DFT results

Within GW (G0W0@PBE), YScGaN3 (P3m1) is found to have a calculated smallest valence-to-conduction band gap at the same k-point of 2.585 eV.
AlTaO4 (I41md) was studied in GGA-PBEsol, where its calculated smallest valence-to-conduction band gap at the same k-point equals 2.567 eV.